Calculated properties

N_O in rutile SnO2 in No. 136 (charge +2, spin 1/2, about C1 symmetry, nucleus: Sn with 5 O at 1.94 to 2.44 Å and 1 N at 2.06 Å, 2.06 Å from the atom with the most spin) was studied in DD-PBE0 on HSE06 geometries (remark: this charge is never the stable one), where its Voronoi spin population of the atom equals -0.006 electrons.
interstitial B at the (131) twin boundary in C54 TiSi2 (one solute atom per 0.73 nm², with a the shortest axis and c the longest) was studied in RPBE (remark: not checked against measurements), where its most negative segregation energy from an interstitial site in bulk TiSi2 (negative if segregation is favoured) equals -0.31 eV.
interstitial O in amorphous In-Ga-Zn oxide (In:Ga:Zn = 1:2:1) (at a site where it rests at charge 0 as a peroxide ion, with O bonded to Zn at 2.08 Å, Ga at 2.17 Å, In at 2.22 Å, and O bonded to Ga at 2.12 Å, In at 2.18 Å) was studied in r2SCAN (remark: a learned potential made the glass; not checked against measurements, and a related check on crystals missed; a single hole may be bound too weakly; one site in one model; a lower form of another sort isn't counted; the holes would rather be in the valence band), where its (1-/2-) defect level below the bottom of the conduction band equals 1.45 eV and its (1-/2-) defect level above the top of the valence band equals -0.05 eV.
the gas-phase ion-pair formation e⁻ + InMe2(GeH3) → InMe(GeH3)⁺ + CH3⁻ + e⁻ was studied in ωB97M-V//ωB97X-D3(BJ) (remark: not checked against measurements), where its thermochemical reaction threshold ΔE(0 K) equals 8.56 eV.
Within HSE06 on r2SCAN geometries, an In atom (bonded to 6 O; 3.38 Å from the defect) at an O vacancy holding one H (charge +1; as H on metal; the missing O was bonded to 1 In, 1 Ga and 1 Zn; nearest metals In at 1.9 Å, Ga at 2.3 Å, Zn at 2.4 Å, In at 2.8 Å and In at 3.4 Å) in amorphous InGaZnO4 (remark: such values missed their lab check, which had only other elements; a learned potential made the glass) is found to have a ¹¹⁵In quadrupolar coupling constant C_Q of -219 MHz.
The etch step (*Ge)2(*GeH)SiH + HCl(g) → (*Ge)2SiHCl + *GeH2 (HCl breaking the Si-Ge dimer bond) on Si0.5Ge0.5(100)-(2×1) with its dimer atoms each bearing one H (site with one Si atom initially bonded to one H (1.49 Å) and three Ge (2.38, 2.39, 2.44 Å), 1.22 nm² surface cell) was studied in rev-vdW-DF2//r2SCAN+rVV10 (remark: not checked against measurements; one random arrangement of the alloy), where its adsorption energy before reaction (negative if bound) equals -0.12 eV and its reaction energy ΔE_r from the isolated reactants to the product equals -0.77 eV.
Within B3LYP-D4/C-PCM, the first transition state in the aqueous cleavage of the Si-Ge bond of Si(GeH3)(OH)2-GeH3 (a cluster model of SiGe) by water (helped by ethylenediamine) (3 further explicit waters, etchant at 1 mol/L, associative path; at this point: Si-O forms and H transfer) is found to have a Si–Ge(leaving group) distance of 2.413 Å, a magnitude of the imaginary wavenumber of 355 cm-1, a length of the partially formed Si-O bond of 1.916 Å and a ∠(forming bond, bond to LG) of 89 degrees.
Sb_Ta in B-Ta2O5 in No. 15 was studied in DD-RSH-CAM, where its minimum Sb–O interatomic distance in charge state -2 equals 1.94 Å and its Sb off-site displacement, q = -2 equals 0.18 Å.